Calculated properties

When a Ti_V center in monoclinic CoV₂O₆ in C2/m, No. 12 (1 of 6 replaced) is calculated with DFT-PBEsol (remark: doubtful), the relative variation of the volume per atom is 0.970 %.

We ran PW91 on trigonal BaCaMg₈Y₂ in P3m1, No. 156 (remark: doubtful: it includes the strain energy of another functional's geometry) and found that its CaMg₄Y–BaMg₄Y mixing energy (P-6m2 endmembers as reference) is 3.533 meV atom⁻¹.

When a neutral Ge vacancy in W2MoGe2Si4 in Imm2 (27-atom cell, from the pure elements) is calculated with DFT-PBE, the defect formation energy is 2.00 eV.

When orthorhombic Lu₂Co₅RuB₄ in Cmmm, No. 65 is calculated with MACE-MPA-0 (machine-learned potential), the incompressibility is 192 GPa.

We ran hybrid DFT (HSE06) on the (001) surface of CdCl2 in Pnnm (5.8 Å film) and found that its EA is 4.49 eV.

We ran DFT (LDA) on ScNbO4 in Cmc21 (remark: doubtful: it includes the strain energy of another functional's geometry) and found that its ΔE_f is -3.34 eV per atom.

When the monoclinic Mg₅Zn₂O₇(0 0 1) surface in C2/m, No. 12 (13.2 Å thick film) is calculated with DFT-PBEsol, the average nearest-neighbor distance ⟨d_NN⟩ is 2.045 Å, the film thickness t from the outermost nuclear positions is 12.32 Å and the closest atom–atom distance is 1.948 Å.

We ran DFT-PBE on the rhombohedral ZrNb₃C₄(11-20) surface in R-3m, No. 166 (6.4 Å thick film) and found that its workfunction is 3.78 eV.

We ran HSE06@PBE on a sheet of WMo3SSe7 in Cm (1 layer) (remark: doubtful) and found that its ionisation energy is 5.54 eV.

We ran DFT (r2SCAN) on the (11-20) surface of In2Ga2AlP5 in R3m (4.0 Å film) and found that its ionisation energy is 5.84 eV.

We ran WC on the (110) surface of BN in F-43m (5.1 Å film) and found that its EA is 4.11 eV. Measurements on BN (cubic, F-43m) find an electron affinity of -0.3 eV.

We ran HSE06@PBE on the (001) surface of HfZrO4 in P-421m (19.3 Å film) and found that its ionisation energy is 6.79 eV.

We ran DFT (r2SCAN) on orthorhombic Ir₂RuFe₆Ni₃ in Cmmm, No. 65 and found that its magnetization M is 1.93 μ_B/atom.

When a neutral N interstitial in MoAs in P63/mmc (32-atom cell, Mo-rich) is calculated with PET-MAD-S 1.6 (machine-learned potential), the defect formation energy is 1.44 eV.

When fluorite-type PtIn₂ is calculated with PET-OMAD-S (machine-learned potential), the ΔE_f is -0.47 eV per atom.

We ran DFT-PBEsol on a Sᵢ⁰ center in trigonal ordered CdS₀.₇₅Se₀.₂₅ in P3m1, No. 156 (32-atom host supercell, chemical potentials taken from the elemental phases) (remark: doubtful: it includes the strain energy of another functional's geometry) and found that its defect formation energy is 1.13 eV.